Computed values

When the product complex of the gas-phase silylation Cu(iPr-amd) + Si2H6 → Cu(SiH3) + SiH3N(C(CH3)(NCH(CH3)2))(CH(CH3)2) (singlet; iPr-amd: N,N'-diisopropylacetamidinate) is calculated with ωB97X-D3(BJ), the S_rel (298 K, 1 bar, separated reactants as zero) is -170.0 J/(mol K) and the Hirshfeld charge of the first reactant fragment is 0.29 e. When the reactant complex of the gas-phase oxidative addition Mo(CH2CHCH2)Cp(CO) + CH3OH → MoH(CH2CHCH2)(CH3O)Cp(CO) (S = 0) is calculated with ωB97X-D3(BJ), the S_rel (298 K, 1 bar, separated reactants as zero) is -170.4 J/(mol K) and the Hirshfeld charge of the first reactant fragment is -0.18 e. When the reactant complex of the gas-phase reaction HfCp2Cl2 + SiH(NH2)3 → HfHCp2Cl + SiCl(NH2)3 (singlet; second reactant: a molecular model of a hydride on nitride; surface modeled: silicon nitride) is calculated with ωB97X-D3(BJ), the S_rel (298 K, 1 bar, separated reactants as zero) is -196.7 J/(mol K), the d(Hf–N) of the additional bond between the reactants is 2.37 Å, the bond order (Mayer) of the additional Hf···N bonding interaction between the reactants is 0.49 and the Hirshfeld charge of the first reactant fragment is -0.15 e. When the product complex for the gas-phase ligand-exchange reaction MoOF4 + BH3 → MoH(O)F3 + BH2F (S = 0) is calculated with ωB97X-D3(BJ), the S_rel (298 K, 1 bar, separated reactants as zero) is -139.4 J/(mol K), the d(Mo–B) of the additional bond between the reactants is 2.63 Å, the bond order (Mayer) of the additional Mo···B bonding interaction between the reactants is 0.22 and the Hirshfeld charge of the first reactant fragment is 0.10 e. When the product complex of the gas-phase ligand exchange Co(CH2CHCH2)(CO)3 + Si2H6 → CoH(CO)3 + CH2CHCH2SiH2SiH3 (singlet) is calculated with ωB97X-D3(BJ), the S_rel (298 K, 1 bar, separated reactants as zero) is -163.9 J/(mol K) and the Hirshfeld charge of the first reactant fragment is -0.01 e. When the pre-reactive complex of the abstraction ZnCl2 + H → ZnCl + HCl in the gas phase (2S+1 = 2) is calculated with ωB97X-D3(BJ), the S_rel (298 K, 1 bar, separated reactants as zero) is -67.7 J/(mol K), the d(Zn–H) of the additional bond between the reactants is 2.05 Å, the bond order (Mayer) of the additional Zn···H bonding interaction between the reactants is 0.24, the Hirshfeld charge of the first reactant fragment is -0.08 e and the net spin population (α − β) on the first reactant moiety is 0.26. When the reactant complex of the gas-phase ligand exchange WCl5 + Zn(C2H5)2 → W(C2H5)Cl4 + Zn(C2H5)Cl (doublet) is calculated with ωB97X-D3(BJ), the S_rel (298 K, 1 bar, separated reactants as zero) is -170.4 J/(mol K), the Hirshfeld charge of the first reactant fragment is 0.16 e and the net spin population (α − β) on the first reactant moiety is 0.99. When the reactant complex of the gas-phase protolysis Cu(Me-amd) + HI → CuI + HMe-amd (singlet; HMe-amd: N,N'-dimethylacetamidine, Me-amd: N,N'-dimethylacetamidinate) is calculated with ωB97X-D3(BJ), the S_rel (298 K, 1 bar, separated reactants as zero) is -143.5 J/(mol K), the d(Cu–H) of the additional bond between the reactants is 1.52 Å, the bond order (Mayer) of the additional Cu···H bonding interaction between the reactants is 0.48 and the Hirshfeld charge of the first reactant fragment is 0.08 e. We ran ωB97X-D3(BJ) on the product complex of the gas-phase abstraction Pt(CH3)2(cod) + OH → Pt(CH2)(CH3)(cod) + H2O (doublet; cod: 1,5-cyclooctadiene) and found that its S_rel (298 K, 1 bar, separated reactants as zero) is -107.7 J/(mol K), its Hirshfeld charge of the first reactant fragment is 0.17 e and its net spin population (α − β) on the first reactant moiety is 0.98. We ran ωB97X-D3(BJ) on the reactant complex of the gas-phase reaction Ru(chd)(CO)2 + B(OH)(OSiH3)2 → RuH(OB(OSiH3)2)(chd)(CO)2 (singlet; second reactant: a molecular model of boron's hydroxyl; surface modeled: silica; chd: 1,3-cyclohexadiene) and found that its S_rel (298 K, 1 bar, separated reactants as zero) is -193.1 J/(mol K) and its Hirshfeld charge of the first reactant fragment is -0.02 e. When the product complex for the gas-phase ligand-exchange reaction Ta(CH3)3Cl2 + AlH3 → TaH(CH3)3Cl + AlH2Cl (S = 0) is calculated with ωB97X-D3(BJ), the S_rel (298 K, 1 bar, separated reactants as zero) is -156.4 J/(mol K), the d(Ta–Al) of the additional bond between the reactants is 2.79 Å, the bond order (Mayer) of the additional Ta···Al bonding interaction between the reactants is 0.44, the d(Ta–H) of the additional bond between the reactants is 1.93 Å, the bond order (Mayer) of the additional Ta···H bonding interaction between the reactants is 0.46 and the Hirshfeld charge of the first reactant fragment is -0.08 e. We ran ωB97X-D3(BJ) on an intermediate in the gas-phase exchange of ligands between ZnCl2 and AlH(CH3)2 to give ZnHCl and Al(CH3)2Cl (singlet, with both the reactant and the product bonds) and found that its S_rel (298 K, 1 bar, separated reactants as zero) is -149.9 J/(mol K), its d(Zn–Al) of the additional bond between the reactants is 2.72 Å, its bond order (Mayer) of the additional Zn···Al bonding interaction between the reactants is 0.16 and its Hirshfeld charge of the first reactant fragment is 0.02 e. We ran ωB97X-D3(BJ) on an intermediate of the gas-phase insertion ZrF4 + SiCl2 → Zr(SiCl2F)F3 (singlet, with both the old and the new bonds) and found that its S_rel (298 K, 1 bar, separated reactants as zero) is -161.2 J/(mol K), its d(Zr–Cl) of the additional bond between the reactants is 2.68 Å, its bond order (Mayer) of the additional Zr···Cl bonding interaction between the reactants is 0.41 and its Hirshfeld charge of the first reactant fragment is -0.14 e. We ran ωB97X-D3(BJ) on the prereaction complex for the ligand exchange PtF6(g) + AlH(CH3)2(g) → PtHF5(g) + Al(CH3)2F(g) (triplet state) and found that its S_rel (298 K, 1 bar, separated reactants as zero) is -132.2 J/(mol K), its d(F–Al) of the additional bond between the reactants is 1.82 Å, its bond order (Mayer) of the additional F···Al bonding interaction between the reactants is 0.67, its Hirshfeld charge of the first reactant fragment is -0.60 e and its net spin population (α − β) on the first reactant moiety is 0.04. When an intermediate of the gas-phase silylation Pt(acac)2 + SiH4 → Pt(SiH3)(acac) + Hacac (singlet, whose only reacting bonds are the old Pt-O and the new Pt-Si; Hacac: acetylacetone (enol), acac: acetylacetonate) is calculated with ωB97X-D3(BJ), the S_rel (298 K, 1 bar, separated reactants as zero) is -118.8 J/(mol K), the d(Pt–H) of the additional bond between the reactants is 1.54 Å, the bond order (Mayer) of the additional Pt···H bonding interaction between the reactants is 0.87 and the Hirshfeld charge of the first reactant fragment is 0.10 e. When the product complex for the gas-phase ligand-exchange reaction Ta(CH3)3Cl2 + BH3 → TaH(CH3)2Cl2 + BH2CH3 (S = 0) is calculated with ωB97X-D3(BJ), the S_rel (298 K, 1 bar, separated reactants as zero) is -167.1 J/(mol K), the d(Ta–B) of the additional bond between the reactants is 2.26 Å, the bond order (Mayer) of the additional Ta···B bonding interaction between the reactants is 0.64, the length of the shorter additional bond between the reactants (Ta-H) is 2.00 Å, the bond order (Mayer) of the shorter extra tantalum–hydrogen bond joining the two reactants is 0.35 and the Ta–H bond length for the longer additional bond between the two reactants is 2.08 Å. We ran ωB97X-D3(BJ) on an intermediate of the gas-phase ligand exchange HfI4 + AlH(CH3)2 → HfHI3 + Al(CH3)2I (singlet, with both the old and the new bonds) and found that its S_rel (298 K, 1 bar, separated reactants as zero) is -161.3 J/(mol K), its d(Hf–Al) of the additional bond between the reactants is 3.22 Å, its bond order (Mayer) of the additional Hf···Al bonding interaction between the reactants is 0.18 and its Hirshfeld charge of the first reactant fragment is 0.07 e. When the product complex for the gas-phase protonolysis reaction ZrF4 + HI → ZrF3I + HF (S = 0) is calculated with ωB97X-D3(BJ), the S_rel (298 K, 1 bar, separated reactants as zero) is -114.7 J/(mol K) and the Hirshfeld charge of the first reactant fragment is -0.06 e. When the reactant complex of the gas-phase ligand exchange MoO2Cl2 + Al(N(CH3)2)3 → MoO2(N(CH3)2)Cl + Al(N(CH3)2)2Cl (singlet) is calculated with ωB97X-D3(BJ), the S_rel (298 K, 1 bar, separated reactants as zero) is -196.1 J/(mol K), the d(O–Al) of the additional bond between the reactants is 1.86 Å, the bond order (Mayer) of the additional O···Al bonding interaction between the reactants is 0.64 and the Hirshfeld charge of the first reactant fragment is -0.07 e. When the reactant complex of the gas-phase oxidative addition Ru(tmm)(CO)2 + CH3OH → RuH(CH3O)(tmm)(CO)2 (singlet; tmm: trimethylenemethane) is calculated with ωB97X-D3(BJ), the S_rel (298 K, 1 bar, separated reactants as zero) is -159.1 J/(mol K) and the Hirshfeld charge of the first reactant fragment is -0.17 e. When the product complex for the gas-phase ligand-exchange reaction MoCl5 + AlI3 → MoCl4I + AlClI2 (2S+1 = 2) is calculated with ωB97X-D3(BJ), the S_rel (298 K, 1 bar, separated reactants as zero) is -188.4 J/(mol K), the d(Cl–Al) of the additional bond between the reactants is 2.24 Å, the bond order (Mayer) of the additional Cl···Al bonding interaction between the reactants is 0.70, the Hirshfeld charge of the first reactant fragment is 0.08 e and the net spin population (α − β) on the first reactant moiety is 0.91. We ran ωB97X-D3(BJ) on the NbCl5···CH3 pre-reaction complex for gas-phase abstraction leading to NbCl4 + CH3Cl (2S+1 = 2) and found that its S_rel (298 K, 1 bar, separated reactants as zero) is -111.6 J/(mol K), its d(Nb–C) of the additional bond between the reactants is 2.85 Å, its bond order (Mayer) of the additional Nb···C bonding interaction between the reactants is 0.36, its Hirshfeld charge of the first reactant fragment is -0.10 e and its net spin population (α − β) on the first reactant moiety is 0.21. When an intermediate of the gas-phase ligand exchange Rh(cod)Cp + Al(CH3)3 → Rh(CH3)(cod) + Al(CH3)2Cp (singlet, with both the old and the new bonds; cod: 1,5-cyclooctadiene) is calculated with ωB97X-D3(BJ), the S_rel (298 K, 1 bar, separated reactants as zero) is -206.7 J/(mol K), the d(Rh–Al) of the additional bond between the reactants is 2.66 Å, the bond order (Mayer) of the additional Rh···Al bonding interaction between the reactants is 0.23 and the Hirshfeld charge of the first reactant fragment is 0.19 e. We ran ωB97X-D3(BJ) on the reactant complex of the gas-phase abstraction Ni(tmeda)Cl2 + CH3 → Ni(CH3N(CH2)CH2CH2N(CH3)CH3)Cl2 + CH4 (doublet; tmeda: tetramethylethylenediamine) (remark: spin-contaminated) and found that its S_rel (298 K, 1 bar, separated reactants as zero) is -169.2 J/(mol K), its d(Ni–C) of the additional bond between the reactants is 1.98 Å, its bond order (Mayer) of the additional Ni···C bonding interaction between the reactants is 0.87, its Hirshfeld charge of the first reactant fragment is 0.00 e and its net spin population (α − β) on the first reactant moiety is 1.29. When the reactant complex of the gas-phase abstraction Ir(EtCp)(chd) + H → Ir(cyclo[C(CH2CH2)CHCHCHCH])(chd) + H2 (doublet; chd: 1,3-cyclohexadiene) is calculated with ωB97X-D3(BJ), the S_rel (298 K, 1 bar, separated reactants as zero) is -68.7 J/(mol K), the Hirshfeld charge of the first reactant fragment is -0.02 e and the net spin population (α − β) on the first reactant moiety is 0.05. When the product complex of the gas-phase protolysis Rh(Me-amd)(CO)2 + HCOOH → Rh(HCOO)(CO)2 + HMe-amd (singlet; HMe-amd: N,N'-dimethylacetamidine, Me-amd: N,N'-dimethylacetamidinate) is calculated with ωB97X-D3(BJ), the S_rel (298 K, 1 bar, separated reactants as zero) is -168.9 J/(mol K) and the Hirshfeld charge of the first reactant fragment is 0.33 e. When the product complex of the gas-phase reaction RuCp2 + SiF(OSiH3)3 → RuCpF + Si(OSiH3)3(cyclo[CHCHCHCHCH]) (singlet; second reactant: a molecular model of a fluoride; surface modeled: silica) is calculated with ωB97X-D3(BJ), the S_rel (298 K, 1 bar, separated reactants as zero) is -197.8 J/(mol K) and the Hirshfeld charge of the first reactant fragment is 0.44 e. When the precursor complex for gas-phase conversion of HfI4 and Si(NH2)4 into Hf(NH2)I3 and SiI(NH2)3 (singlet; second reactant: a molecular model of an amino group; surface modeled: silicon nitride) is calculated with ωB97X-D3(BJ), the S_rel (298 K, 1 bar, separated reactants as zero) is -179.4 J/(mol K), the d(Hf–N) of the additional bond between the reactants is 2.36 Å, the bond order (Mayer) of the additional Hf···N bonding interaction between the reactants is 0.46 and the Hirshfeld charge of the first reactant fragment is -0.38 e. We ran ωB97X-D3(BJ) on an intermediate local minimum on the gas-phase silylation path from RhCl(CO)2 + SiHCl3 to Rh(SiCl3)(CO)2 + HCl (singlet, whose only reacting bonds are the old Rh-Cl and the new Rh-Si, off the path) and found that its S_rel (298 K, 1 bar, separated reactants as zero) is -168.8 J/(mol K), its d(Rh–H) of the additional bond between the reactants is 1.57 Å, its bond order (Mayer) of the additional Rh···H bonding interaction between the reactants is 0.79 and its Hirshfeld charge of the first reactant fragment is 0.11 e. We ran ωB97X-D3(BJ) on an intermediate in the gas-phase exchange of ligands between Ga(C2H5)3 and Al(CH3)3 to give Ga(C2H5)2(CH3) and Al(C2H5)(CH3)2 (singlet, with both the reactant and the product bonds) and found that its S_rel (298 K, 1 bar, separated reactants as zero) is -209.4 J/(mol K), its d(Ga–Al) of the additional bond between the reactants is 2.56 Å, its bond order (Mayer) of the additional Ga···Al bonding interaction between the reactants is 0.21 and its Hirshfeld charge of the first reactant fragment is 0.05 e. When the product complex of the gas-phase ligand exchange Al(CH3CH(CH3)O)(CH3)2 + Zn(C2H5)2 → Al(CH3CH(CH3)O)(C2H5)(CH3) + Zn(C2H5)(CH3) (S = 0) is calculated with ωB97X-D3(BJ), the S_rel (298 K, 1 bar, separated reactants as zero) is -214.6 J/(mol K), the d(O–Zn) of the additional bond between the reactants is 1.99 Å, the bond order (Mayer) of the additional O···Zn bonding interaction between the reactants is 0.40 and the Hirshfeld charge of the first reactant fragment is -0.05 e. We ran ωB97X-D3(BJ) on the reactant complex of the gas-phase ligand exchange PtF6 + AlCl3 → PtClF5 + AlCl2F (triplet) and found that its S_rel (298 K, 1 bar, separated reactants as zero) is -150.5 J/(mol K), its d(F–Al) of the additional bond between the reactants is 1.80 Å, its Hirshfeld charge of the first reactant fragment is -0.57 e and its net spin population (α − β) on the first reactant moiety is 0.00.